Simulation summary

GGA-PBEsol gives In6Bi3Te2Se in C2/m a density of states within about 0.4 eV of the Fermi energy of 0.406 states/eV per atom and a Γ-point frequency of the computational cell's topmost phonon branch of 129.2 1/cm. PET-OMat-S (machine-learned potential) predicts that Ga2AlB2N5 in R3m (remark: without LO-TO splitting) has a maximum zone-center phonon frequency (no LO-TO splitting) of 1153 1/cm. HSE predicts that ScNiCoIn in F-43m has a calculated energy band gap of 0.00 eV. GGA-PBEsol gives YScP2 in R-3m an atomic volume of 20.0 Å3/atom.